Task: estimate the LAK with a full core hole on r2SCAN geometries result for an O atom (neighbours Ga at 1.85 Å (which has 4 O), Ga at 1.88 Å (4 O), Ga at 1.97 Å (4 O); 2.48 Å from the defect) at an O vacancy (charge +2; the missing O was bonded to 4 Ga; nearest metals Ga at 2.1 Å, Ga at 2.3 Å, Ga at 2.4 Å, Ga at 2.7 Å and Ga at 3.1 Å) in amorphous In-Ga oxide (In:Ga = 1:5) (remark: such values missed their lab check; a learned potential made the glass; includes a lasting rearrangement of the glass).
Answer: shift of the onset of the O K-edge absorption (relative to the same atom without the defect) -0.10 eV and shift of the centroid of the O K-edge absorption (relative to the same atom without the defect) -0.30 eV

Task: estimate the r2SCAN with a full core hole result for the O atom (of those within 4 Å) whose 1s level changes most at an O vacancy (charge 0) in amorphous In-Ga-Zn oxide (In:Ga:Zn = 5:1:3) (remark: such values missed their lab check; a learned potential made the glass; some sites may ionize in a larger cell; some sites aren't minima in HSE06).
Answer: shift of the onset of the O K-edge absorption (relative to the same atom without the defect, mean over 21 sites) -0.35 eV, shift of the onset of the O K-edge absorption (relative to the same atom without the defect, lowest of 21 sites) -1.09 eV, shift of the onset of the O K-edge absorption (relative to the same atom without the defect, highest of 21 sites) 0.17 eV, scatter (1σ) of the shift of the onset of the O K-edge absorption (over 21 sites) 0.29 eV, shift of the onset of the O K-edge absorption (relative to the same atom without the defect, mean over the 6 sites where it's bonded to 2 In and 1 Ga) -0.21 eV and shift of the onset of the O K-edge absorption (relative to the same atom without the defect, mean over the 5 sites where it's bonded to 3 In and 1 Zn) -0.44 eV